intermetallic W3Mo (Pm-3n, #223) by rev-vdW-DF2 (remark: doubtful: it includes the strain energy of another functional's geometry) => formation energy 0.12 eV/atom
S3SeSi4Zr4 (I4mm, #107) by PBEsol => formation energy -1.28 eV/atom
PtPdGeSi (Pmn21) by OFR2 => formation energy -0.54 eV/atom
intermetallic HfCuAg (I4mm, #107) by vdW-DF-C09 => formation energy -0.05 eV/atom
Y2RuSi2 (P4/mbm) by HSE06 => formation energy -0.88 eV/atom
BaNiO8Si2Sr2 (P-3m1, #164) by r²SCAN => formation energy -2.97 eV/atom
C2F4Lu3Y (Cm, #8) by PBEsol => formation energy -2.40 eV/atom
intermetallic TaFeIrAl (F-43m, #216) by mBEEF => formation energy -0.69 eV/atom
Sn2NiF6 (tin nickel fluoride) (P-3, #147) by BEEF-vdW => formation energy -2.15 eV/atom
Au4GaLa2SnZn2 (C222, #21) by HSE06 => formation energy -0.64 eV/atom
C2Mo3N2Nb (P-3m1, #164) by r²SCAN => formation energy -0.43 eV/atom
CdSnZn2Te4 (cadmium tin zinc telluride) (I-4, #82) by PBEsol => formation energy -0.24 eV/atom
SnMoS4 (tin molybdenum sulfide) (R3m, #160) by LDA => formation energy -0.55 eV/atom
half-Heusler GeHfPt by rSCAN => formation energy -1.05 eV/atom
Cs2AuI (cesium gold iodide) (P4/mmm, #123) by LDA => formation energy -1.10 eV/atom
SrYAu2Ga2 (P-3m1) by WC (remark: doubtful: it includes the strain energy of another functional's geometry) => formation energy -0.80 eV/atom
C4NbSiV2 (P3m1, #156) by r²SCAN => formation energy -0.04 eV/atom
HgIn2Se2Te2 (C2, #5) by r²SCAN => formation energy -0.49 eV/atom
CMo2Si2Sr (P4/mmm, #123) by HSE06 => formation energy -0.28 eV/atom
MgGa2Te4 (I-4) by SOGGA (remark: doubtful: it includes the strain energy of another functional's geometry) => formation energy -0.38 eV/atom
CsAgH3 (cesium silver hydride) (I4/mmm, #139) by PBEsol => formation energy -0.03 eV/atom
LiVOsSi (lithium vanadium osmium silicide) (F-43m, #216) by PET-MAD-S 1.6 (machine-learned potential) => formation energy -0.43 eV/atom
intermetallic V2PdCu (P4/mmm, #123) by HSE06 => formation energy 0.01 eV/atom
BeCu2GeTe2Se2 (C2) by HSE06 => formation energy -0.38 eV/atom